Computed values

* Ti5Nb3 [No. 123], (110) slab: PBEsol work function 4.70 eV
* V6Mo [No. 148], (4-3-11) slab: r2SCAN work function 3.66 eV